DFT results

formula, space group, system, method, remark, result
SiH3OC(CH3)(CHC(CH3)(O)) adsorbed on Mo(111), -, -, RPBE//rev-vdW-DF2, "the same calculation in rev-vdW-DF2 missed its lab check; a lower, chelated state may have been missed", "adsorption energy, with more negative values meaning stronger binding -1.75 eV; formation energy with CH4(g), H2O(g), SiH4(g) and H2(g) as reference species 4.45 eV"
polar orthorhombic (Pca21) ZrO2 with In on 6.25% of the cation sites and compensating vacancies on 1.56% of the O sites, -, "(111) film at +2% biaxial strain, one quasi-random Zr30In2O63 cell, single domain, axis 1 the long one and 3 along the polarization as counted from fluorite", DFT (LDA), not checked against measurements, C11 326 GPa; C22 368 GPa; C33 367 GPa; C23 123 GPa; C13 103 GPa; C12 128 GPa
Co at the interface of a Σ13 (320)[001] symmetric tilt bicrystal of fcc Cu, -, "substitutional at Cu site, 1.45 solute atoms/nm²", LDA + Landauer transport, the same calculation in r2SCAN missed its lab check on pure metals' clean boundaries; the solute hardly binds there; the solute's site lies off the boundary plane; the functionals differ widely on the added resistance; what a magnetic solute adds depends strongly on the functional; may not be converged, "increase in resistance-area product over the clean boundary 0.118 fΩ m²; area-normalized resistance 0.233 fΩ m²; average reflection probability R 21.3 %; area-normalised Landauer conductance, G/A 0.9174 ×10¹⁵ S/m²"
gas-phase dissociative ionization e⁻ + W(iPr)F5 → W(iPr)F4⁺ + F + 2 e⁻, -, -, r2SCAN-D4//ωB97X-D3(BJ), not checked against measurements, thermochemical threshold Eth(0 K) 12.33 eV
alpha-alumina, "R-3c, no. 167", "nitrogen incorporated on the oxygen sublattice paired with nitrogen incorporated on the oxygen sublattice, charge +1, spin 1/2, about C1 symmetry, nucleus: Al with 4 O at 1.76 to 2.22 Å and 2 N at 1.86 to 2.05 Å, 2.05 Å from the atom with the most spin", r2SCAN on HSE06 geometries, -, site spin magnetisation (Voronoi-cell integration) 0.022 electrons
gaseous SnHCl3, -, name: trichlorohydridotin, B2GP-PLYP-D3(BJ)//ωB97X-D3(BJ), not checked against measurements, vertical IP 11.79 eV; adiabatic IP 10.94 eV; EA_vert 0.47 eV; adiabatic electron affinity 1.86 eV; E(neutral) − E(anion) at the anion's equilibrium geometry 3.23 eV
CH3CH(CH3)NCCHN* on Al/Co-terminated CoAl(110), -, -, rev-vdW-DF2, this method missed its lab check, "energy of formation from CH4(g), NH3(g) and H2(g) 4.37 eV"
gaseous TiCl(NH3), -, name: amminechlorotitanium, B2GP-PLYP-D3(BJ)//ωB97X-D3(BJ), not checked against measurements; a ground state's spin is unsure, vertical IP 6.02 eV; adiabatic IP 5.79 eV; EA_vert 0.57 eV; adiabatic electron affinity 0.64 eV
W (tungsten), "Im-3m, no. 229", Pt on W's site at the coherent twin boundary on (112), DFT-r2SCAN, -, "Bader charge of Pt at the site nearest the fault plane -1.27 e; dNN(Pt), site closest to fault plane 2.769 angstrom; Bader charge on Pt in the bulk-like region far from the fault -1.28 e; Pt nearest-neighbour distance far from the fault plane 2.784 angstrom; relaxation volume Ω_rel in the bulk-like region distant from the fault -0.3 Å³"
a Si vacancy near the interface of pseudomorphic Si0.75Ge0.25 on Si(001), -, "0.7 Å into the Si from interface 1, at a site bonded to 4 Si", DFT-HSE06, one site in one model, "total spin magnetic moment (q = 0) 0.00 Bohr magnetons; shortest Si···Si separation across the vacancy, charge state 0 2.89 angstrom"
Ti(NH2)Cl4 + H → Ti(NH2)Cl3 + HCl reaction with all species adsorbed on N/Ti-terminated TiN(100), -, -, rev-vdW-DF2, "this method missed its lab check; only an estimate, as no saddle converged; a reactant or product has no intact minimum", "ETS − EIS, with the reactants adsorbed separately as the initial state 1.56 eV"
gas-phase dissociative electron attachment e⁻ + HfCl3(dmp) → HfCl3⁻ + dmp, -, dmp: 3-dimethylaminopropyl, ωB97M-V//ωB97X-D3(BJ), not checked against measurements, thermochemical threshold Eth(0 K) 2.88 eV
amorphous Si3N4 surface with 4.3 NH2 nm⁻² and 4.3 NH nm⁻², -, "reaction [C6H4N3]* + Mo(CO)6 → [C6H4N3]Mo(CO)5* + CO at a full inhibitor layer of benzotriazole (bound by benzotriazole + NH2* → C6H4N3* + NH3; 3.4 per nm²), surface cell area 1.16 nm²", optB88-vdW//r2SCAN+rVV10, not checked against measurements; its edge-sharing tetrahedra may be unusually reactive; one patch of a glass that a learned potential made; other bonds change too; the slab has a lower form, ΔE‡ relative to the separated reactants 0.91 eV; transition-state energy relative to the adsorbed state 1.72 eV; reaction energy from the separated reactants to the adsorbed products 0.44 eV; ΔEr for non-interacting reactants going to non-interacting products 0.45 eV
ZrCl3(OH2) + Cl channel of gas-phase ZrCl4(OH2) dissociation, -, -, PBE0-D3(BJ)//ωB97X-D3(BJ), not checked against measurements, dissociation energy at 0 K 4.71 eV
amorphous oxide of In and Zn in the atomic ratio 1:1, -, "In atom (bonded to 5 O and 1 H; to 6 O without the defect; 2.14 Å from the defect) at an O vacancy holding one H (charge +1; as H on metal; the missing O was bonded to 3 In and 1 Zn; nearest metals Zn at 2.0 Å, In at 2.2 Å, In at 2.2 Å, In at 2.7 Å and Zn at 3.3 Å)", DFT-r2SCAN, "not checked against measurements; a learned potential made the glass; without the cell's charged background, about 0.2 eV higher per unit of positive charge; with the core hole its sign may differ", "initial-state indium 1s core-electron binding energy minus its mean value in the film without defects 0.37 eV; initial-state contribution to the In 1s binding energy shift, referenced to the same atom with no defect present 0.33 eV"
organosilicate glass (SiCOH) with CH2 as a quarter of its bridges (modelled as Si32C16O48H32), -, "one CH4 molecule, at one cell's bottleneck, in a ring of 8 Si, 2 C and 6 O atoms, centred 1.49 Å from the nearest atom of the undisturbed glass, closest contact H to H 2.07 Å", rev-vdW-DF2 on r2SCAN+rVV10 geometries, not checked against measurements; the glass is a bond-switching model, "gas permeation barrier, taken as the maximum insertion energy along the easiest path through the glass with respect to the free gas 0.99 eV; migration energy Em (deepest site to the peak of the lowest-barrier path across the glass) 1.26 eV"
clean a-HfO2 surface, -, "reaction [C2H6N]* + MoCl5 → Cl* + [C2H6N]MoCl4* at a full inhibitor layer of (dimethylamino)trimethylsilane (bound by SiMe3(NMe2) → SiC3H9* + C2H6N*; 0.8 per nm²), surface cell area 1.19 nm²", optB88-vdW//r2SCAN+rVV10, not checked against measurements; one patch of a glass that a learned potential made, reaction energy from the separated reactants to the adsorbed products -3.21 eV; ΔEr for non-interacting reactants going to non-interacting products -1.05 eV
the gas-phase ion-pair formation e⁻ + AlMe2(NiPr2) → AlMe(NiPr2)⁺ + CH3⁻ + e⁻, -, -, ωB97M-V//ωB97X-D3(BJ), not checked against measurements, thermochemical threshold Eth(0 K) 8.97 eV
"In-Ga-Zn oxide (amorphous, 1:1:4 metal atomic ratio)", -, "O atom (neighbours Ga at 1.84 Å (which has 3 O), Zn at 1.96 Å (4 O), In at 2.07 Å (6 O); 3.0 Å from the defect) at an O vacancy (charge 0; the missing O was bonded to 1 Ga and 2 Zn; nearest metals Zn at 1.5 Å, Ga at 1.6 Å, Zn at 1.8 Å, Zn at 3.4 Å and In at 3.6 Å)", LAK on r2SCAN geometries, such values missed their lab check; a learned potential made the glass, ¹⁷O quadrupolar coupling constant C_Q 5.11 MHz; ηQ 0.48
hexagonal lanthanum oxide, "P-3m1, no. 164", "zinc incorporated on the lanthanum sublattice, net spin moment: 2 μB for charge +1, 1 μB for charge 0", DFT-HSE06, the same atoms are lower as another defect; such values missed their lab check, "effective phonon frequency ħΩ for charge state +1 in the +1/0 configuration coordinate diagram 21 meV; relaxation energy in charge state 0, from the equilibrium geometry of charge state +1 1.15 eV; mean number of phonons emitted (Huang–Rhys factor) on relaxing in charge state 0 from the charge +1 geometry 40; effective phonon frequency ħΩ for charge state 0 in the +1/0 configuration coordinate diagram 24 meV; emission linewidth at 0 K for electron capture by the +1 charge state 0.46 eV"
InAs, F-43m, "Sb on As's site at the antiphase boundary on (110), after sliding sideways from the ideal structure, charge 0", DFT-r2SCAN, not checked against measurements; the reference site may not be converged, segregation energy at the site closest to the fault plane (negative = bound) -0.199 eV
pair of neutral Sr and In atoms in vacuum, -, "lowest electronic state found, unrestricted calculation", scalar-relativistic r2SCAN, -, mean-square total spin ⟨S²⟩ at a distance of 0.3 Å 0.78; mean-square total spin ⟨S²⟩ at a distance of 0.35 Å 3.78; mean-square total spin ⟨S²⟩ at a distance of 0.4 Å 3.75; mean-square total spin ⟨S²⟩ at a distance of 0.45 Å 8.76; mean-square total spin ⟨S²⟩ at a distance of 0.5 Å 3.76; mean-square total spin ⟨S²⟩ at a distance of 0.6 Å 8.75
Ti(CH3)Cl2* ⟶ Ti(CH3)Cl* + Cl* at the Al-terminated (110) facet of γ-phase TiAl, -, -, r2SCAN+rVV10//rev-vdW-DF2, the same calculation in rev-vdW-DF2 missed its lab check; the energy of spin polarization is rev-vdW-DF2's; no saddle was found on the path; the slab's lower magnetic state isn't used, "activation energy along the proposed path, from the adsorbed reactant 0.45 eV"
monoclinic zirconia, "P21/c, no. 14", "lithium incorporated on the zirconium sublattice, in the q = -3 charge state", DFT-r2SCAN, such values missed their lab check, initial-state ΔBE(O 1s) vs. defect-free crystal (single atom at r = 3.6 Å from defect center) -0.49 eV; initial-state ΔBE(O 1s) vs. defect-free crystal (single atom at r = 3.7 Å from defect center) -0.43 eV
ZnInGaO4 (indium gallium zinc oxide), "R3m, no. 160", platinum incorporated on the zinc sublattice, r2SCAN with HSE06 band edges, such peaks were too low in GaN, "free-to-bound emission peak (radiative electron capture, initial q = +2) 0.65 eV"
the gas-phase dissociative ionization e⁻ + GaEt3 → GaEt2 + C2H5⁺ + 2 e⁻, -, -, ωB97M-V//ωB97X-D3(BJ), not checked against measurements, thermochemical threshold Eth(0 K) 10.99 eV
pair of neutral Mg and Cd atoms in vacuum, -, "lowest electronic state found, head-on collision, vs. center-of-mass energy", scalar-relativistic ωB97M-V, not checked against measurements, distance of closest approach at 1 eV 2.391 angstrom; distance of closest approach at 3 eV 2.027 angstrom; distance of closest approach at 10 eV 1.624 angstrom; distance of closest approach at 30 eV 1.299 angstrom; distance of closest approach at 100 eV 1.008 angstrom; distance of closest approach at 300 eV 0.757 angstrom
Rh (rhodium), "Fm-3m, no. 225", "oxygen interstitial, supercell with 108 lattice sites", DFT-r2SCAN, not checked against measurements, "stabilization energy relative to O sitting off-center in the Rh vacancy (positive if more stable, any replaced atom going to the bulk) 0.26 eV"
gas-phase reaction N(CH3)3 → CH3N(CH2)CH3 + H, -, -, r2SCAN-D4//PBE0-D3(BJ), not checked against measurements, reaction enthalpy at 298 K 365.8 kJ mol⁻¹
clean Ge(001)-(2×1) surface, -, "reaction SiHCl3(g) → SiHCl2* + Cl* (dissociative adsorption; the two halves go to the two atoms of one dimer) at whichever two nearby dimer atoms give the lowest path (bare Ge and bare Ge), 2.56 nm² supercell", RPBE//r2SCAN+rVV10, not checked against measurements, reactant adsorption energy (negative if bound) 0.25 eV; reaction energy relative to the separated reactants -0.65 eV
amorphous phase of TiO2, -, "one He atom, most stable location in one simulation box, center-to-nearest-atom distance in undisturbed glass: 2.58 Å, shortest contact: He···O 2.62 Å", rev-vdW-DF2 on r2SCAN+rVV10 geometries, not checked against measurements; a learned potential made the glass, E(host + dissolved gas) − E(host) − E(free gas) 0.04 eV
"In-Ga-Zn oxide (amorphous, 10:1:1 metal atomic ratio)", -, "O atom (neighbours Ga at 1.85 Å (which has 4 O), In at 2.04 Å (5 O), In at 2.22 Å (5 O); 2.87 Å from the defect) at an O vacancy (charge +2; the missing O was bonded to 3 In; nearest metals In at 2.3 Å, In at 2.5 Å, In at 3.0 Å, In at 3.2 Å and In at 3.5 Å)", HSE06 on r2SCAN geometries, such values missed their lab check; a learned potential made the glass, ¹⁷O quadrupolar coupling constant C_Q 5.93 MHz; ηQ 0.42